Simulation summary

With DFT (r2SCAN), we obtain for La2Co2O3Te2 (001) in I4/mmm, No. 139 a surface energy γ of 0.69 J/m^2.
With DFT (r2SCAN), we obtain for HfPdAs (11-21) in P-62m, No. 189 a surface energy γ of 1.08 J/m^2.
With r²SCAN+rVV10, we obtain for LiYS2 (0001) in R-3m, No. 166 a surface energy γ of 0.50 J/m^2.
Calculations on Mn2Al3Si2 (111) in Cm, No. 8 with DFT (r2SCAN) yield a surface energy γ of 1.32 J/m^2.
With DFT (r2SCAN), we obtain for Hf5CuSn3 (11-20) in P63/mcm, No. 193 a surface energy γ of 1.70 J/m^2.
Calculations on La3Ge (120) in P42/n, No. 86 with DFT-PBEsol yield a surface energy γ of 0.90 J/m^2.
Calculations on Mn2FeTaO6 (10-17) in R3, No. 146 with r²SCAN+U (remark: perhaps lowered by a distortion) yield a surface energy γ of 1.15 J/m^2.
With DFT (r2SCAN), we obtain for orthorhombic strontium orthosilicate (010) a surface energy γ of 0.93 J/m^2.
Calculations on Y4NiGe8 (112) in Pmm2, No. 25 (without spin polarization) with DFT (r2SCAN) yield a surface energy γ of 1.01 J/m^2.
With r²SCAN+U, we obtain for the (021) surface of Mn2GeO4 in Pbam a surface energy γ of 1.13 J/m^2.
With DFT (r2SCAN), we obtain for the (112) surface of Ba2CuOsO6 in I4/mmm a surface energy γ of 0.65 J/m^2.
With DFT (r2SCAN), we obtain for the (3-1-21) surface of Mn3CoSi4 in R3 a surface energy γ of 1.81 J/m^2.
Calculations on Zr7Ir3 (10-10) in P63mc, No. 186 with DFT (r2SCAN) yield a surface energy γ of 1.68 J/m^2.
With r²SCAN+rVV10, we obtain for RbCu2I3 (010) in Cmcm, No. 63 a surface energy γ of 0.14 J/m^2.
With DFT (r2SCAN), we obtain for D011 nickel trialuminide (101) (without spin polarization) a surface energy γ of 1.40 J/m^2.
Calculations on α-selenium dioxide (301) with DFT (r2SCAN) yield a surface energy γ of 0.29 J/m^2.
Experiment gives Zr (α (hcp), P63/mmc) a mean surface energy of 1.9 J/m². With DFT (r2SCAN), we obtain for ω-zirconium (21-31) a surface energy γ of 1.95 J/m^2.
Calculations on MoZn7 (111) in Fm-3m, No. 225 with DFT (r2SCAN) yield a surface energy γ of 1.21 J/m^2.
Calculations on a (110)-oriented surface of AlAsO4 (aluminum arsenate) in I-4, No. 82 with DFT (r2SCAN) (remark: may be polar) yield a surface energy γ of 1.39 J/m^2.
Calculations on the (31-1) surface of ZrTiC in C2/m with DFT (r2SCAN) yield a surface energy γ of 1.88 J/m^2.
With DFT (r2SCAN), we obtain for the (221) surface of NaCuSe2 in Cccm a surface energy γ of 0.26 J/m^2.
Calculations on Ca2AuSi2 (011) in Immm, No. 71 with DFT (r2SCAN) yield a surface energy γ of 0.76 J/m^2.
Calculations on ErCoB (001) in P4/nmm, No. 129 (without spin polarization) with DFT (r2SCAN) yield a surface energy γ of 0.91 J/m^2.
With DFT (r2SCAN), we obtain for Li2AgF5 (100) in C2/c, No. 15 a surface energy γ of 0.26 J/m^2.